Simulation summary

Q: What does r²SCAN give for La2CuAsS5 (space group Ima2)?
A: The formation enthalpy is -1.53 eV/atom.